First-principles data

Compound & Symmetry & Functional & Hole conductivity effective mass (directional harmonic mean) [m_0] \\
\hline
NaLaHfZrO6 & I-4 & PBE & 1.250 \\